DFT results

Compound, Symmetry, Theory, "Energy to lift an f electron into the empty bands, in the Hubbard-I limit [eV]"
cubic SSm, Fm-3m, GGA-PBEsol, 6.1
rhombohedral S2ScSm, R-3m, GGA-PBEsol, 6.0